First-principles data

IrSbS (space group Pca21) by DFT (r2SCAN) → highest phonon frequency ω_max 365 cm⁻¹, phonon band centre 213 cm⁻¹, Debye temp. (from avg. phonon frequency) 408 K, widest gap in the phonon density of states 28 cm⁻¹, ZPE 39.6 meV/atom, mass-specific isochoric heat capacity at 298 K 0.196 kJ/(kg K)
Cu2HgSnTe2S2 (space group Fmm2) by r2SCAN+rVV10 (remark: may be too low, without LO-TO splitting) → highest phonon frequency ω_max 306 cm⁻¹
Fr2TcCl6 (space group Fm-3m) by r2SCAN+rVV10 → highest phonon frequency ω_max 339 cm⁻¹, frequency of the highest longitudinal optical (LO) mode at the Γ point 336 cm⁻¹, phonon band centre 148 cm⁻¹, Debye temp. (from avg. phonon frequency) 283 K, widest gap in the phonon density of states 83 cm⁻¹, ZPE 27.5 meV/atom
Li2Cu2TeO6 (space group C2/m) by DFT (r2SCAN) → highest phonon frequency ω_max 712 cm⁻¹, frequency of the highest longitudinal optical (LO) mode at the Γ point 708 cm⁻¹, phonon band centre 361 cm⁻¹, Debye temp. (from avg. phonon frequency) 692 K, widest gap in the phonon density of states 0 cm⁻¹, ZPE 67.1 meV/atom
BiCu2O4 (space group Fddd) by DFT (r2SCAN) (remark: has imaginary modes; may be too low, without LO-TO splitting) → highest phonon frequency ω_max 610 cm⁻¹
MgAlCrO4 spinel (space group Imma) by r2SCAN+U → highest phonon frequency ω_max 775 cm⁻¹, frequency of the highest longitudinal optical (LO) mode at the Γ point 775 cm⁻¹, phonon band centre 447 cm⁻¹, Debye temp. (from avg. phonon frequency) 858 K, widest gap in the phonon density of states 0 cm⁻¹, ZPE 83.2 meV/atom
LaCuO3 (space group Ama2) by DFT (r2SCAN) → highest phonon frequency ω_max 678 cm⁻¹, frequency of the highest longitudinal optical (LO) mode at the Γ point 678 cm⁻¹, phonon band centre 330 cm⁻¹, Debye temp. (from avg. phonon frequency) 632 K, widest gap in the phonon density of states 11 cm⁻¹, ZPE 61.3 meV/atom
Sr3P4O13 (space group P-1) by DFT (r2SCAN) → highest phonon frequency ω_max 1280 cm⁻¹, frequency of the highest longitudinal optical (LO) mode at the Γ point 1280 cm⁻¹, phonon band centre 479 cm⁻¹, Debye temp. (from avg. phonon frequency) 919 K, widest gap in the phonon density of states 125 cm⁻¹, ZPE 89.1 meV/atom
CsAgO (space group I4/mmm) by r2SCAN+rVV10 → highest phonon frequency ω_max 545 cm⁻¹, frequency of the highest longitudinal optical (LO) mode at the Γ point 545 cm⁻¹, phonon band centre 180 cm⁻¹, Debye temp. (from avg. phonon frequency) 346 K, widest gap in the phonon density of states 162 cm⁻¹, ZPE 33.5 meV/atom
GeSeS (space group P21/c) by r2SCAN+rVV10 → highest phonon frequency ω_max 405 cm⁻¹, frequency of the highest longitudinal optical (LO) mode at the Γ point 405 cm⁻¹, phonon band centre 199 cm⁻¹, Debye temp. (from avg. phonon frequency) 382 K, widest gap in the phonon density of states 54 cm⁻¹, ZPE 37.0 meV/atom
Mg14CdZnO16 (space group Pmmm) by DFT (r2SCAN) → highest phonon frequency ω_max 710 cm⁻¹, frequency of the highest longitudinal optical (LO) mode at the Γ point 709 cm⁻¹, phonon band centre 373 cm⁻¹, Debye temp. (from avg. phonon frequency) 716 K, widest gap in the phonon density of states 13 cm⁻¹, ZPE 69.4 meV/atom
RbDyO2 (space group R-3m) by DFT (r2SCAN) → highest phonon frequency ω_max 514 cm⁻¹, frequency of the highest longitudinal optical (LO) mode at the Γ point 502 cm⁻¹, phonon band centre 238 cm⁻¹, Debye temp. (from avg. phonon frequency) 457 K, widest gap in the phonon density of states 30 cm⁻¹, ZPE 44.3 meV/atom
FeB4O7 (space group P21/m) by r2SCAN+U → highest phonon frequency ω_max 1336 cm⁻¹, frequency of the highest longitudinal optical (LO) mode at the Γ point 1336 cm⁻¹, phonon band centre 650 cm⁻¹, Debye temp. (from avg. phonon frequency) 1248 K, widest gap in the phonon density of states 0 cm⁻¹, ZPE 120.9 meV/atom
orthorhombic Ca2Si (space group Pnma) by DFT (r2SCAN) → highest phonon frequency ω_max 303 cm⁻¹, frequency of the highest longitudinal optical (LO) mode at the Γ point 303 cm⁻¹, phonon band centre 173 cm⁻¹, Debye temp. (from avg. phonon frequency) 331 K, widest gap in the phonon density of states 0 cm⁻¹, ZPE 32.1 meV/atom
In4As3P (space group P-43m) by r2SCAN+rVV10 → highest phonon frequency ω_max 317 cm⁻¹, frequency of the highest longitudinal optical (LO) mode at the Γ point 314 cm⁻¹, phonon band centre 162 cm⁻¹, Debye temp. (from avg. phonon frequency) 310 K, widest gap in the phonon density of states 71 cm⁻¹, ZPE 30.0 meV/atom
tetragonal Rb2TeBr6 by r2SCAN+rVV10 → highest phonon frequency ω_max 225 cm⁻¹, frequency of the highest longitudinal optical (LO) mode at the Γ point 224 cm⁻¹, phonon band centre 85 cm⁻¹, Debye temp. (from avg. phonon frequency) 164 K, widest gap in the phonon density of states 58 cm⁻¹, ZPE 15.9 meV/atom
CuAl2O4 spinel by DFT (r2SCAN) (remark: has imaginary modes; may be too low, without LO-TO splitting) → highest phonon frequency ω_max 772 cm⁻¹
SrSn2Cl6·5H2O (space group C2/c) by r2SCAN+rVV10 → highest phonon frequency ω_max 3693 cm⁻¹, frequency of the highest longitudinal optical (LO) mode at the Γ point 3693 cm⁻¹, phonon band centre 807 cm⁻¹, Debye temp. (from avg. phonon frequency) 1548 K, widest gap in the phonon density of states 1904 cm⁻¹, ZPE 150.1 meV/atom
RbSrCl3 (space group Pnma) by r2SCAN+rVV10 → highest phonon frequency ω_max 262 cm⁻¹, frequency of the highest longitudinal optical (LO) mode at the Γ point 262 cm⁻¹, phonon band centre 116 cm⁻¹, Debye temp. (from avg. phonon frequency) 222 K, widest gap in the phonon density of states 14 cm⁻¹, ZPE 21.5 meV/atom
La2AlVO6 (space group P21/c) by r2SCAN+U → highest phonon frequency ω_max 750 cm⁻¹, phonon band centre 349 cm⁻¹, Debye temp. (from avg. phonon frequency) 670 K, widest gap in the phonon density of states 7 cm⁻¹, ZPE 64.9 meV/atom, mass-specific isochoric heat capacity at 298 K 0.427 kJ/(kg K)
Ca2ScWO6 (space group P21/c) by r2SCAN+U → highest phonon frequency ω_max 806 cm⁻¹, phonon band centre 336 cm⁻¹, Debye temp. (from avg. phonon frequency) 646 K, widest gap in the phonon density of states 110 cm⁻¹, ZPE 62.6 meV/atom, mass-specific isochoric heat capacity at 298 K 0.486 kJ/(kg K)
Cd3Tl2Sb3 (space group C2/m) by r2SCAN+rVV10 → highest phonon frequency ω_max 166 cm⁻¹, phonon band centre 80 cm⁻¹, Debye temp. (from avg. phonon frequency) 154 K, widest gap in the phonon density of states 10 cm⁻¹, ZPE 15.0 meV/atom, mass-specific isochoric heat capacity at 298 K 0.177 kJ/(kg K)
Pd2ZrO6 (space group P-31m) by DFT (r2SCAN) → highest phonon frequency ω_max 741 cm⁻¹, phonon band centre 392 cm⁻¹, Debye temp. (from avg. phonon frequency) 752 K, widest gap in the phonon density of states 84 cm⁻¹, ZPE 72.9 meV/atom, mass-specific isochoric heat capacity at 298 K 0.411 kJ/(kg K)
Ta2O5 (space group Cm) by DFT (r2SCAN) → highest phonon frequency ω_max 958 cm⁻¹, frequency of the highest longitudinal optical (LO) mode at the Γ point 954 cm⁻¹, phonon band centre 392 cm⁻¹, Debye temp. (from avg. phonon frequency) 752 K, widest gap in the phonon density of states 0 cm⁻¹, ZPE 72.9 meV/atom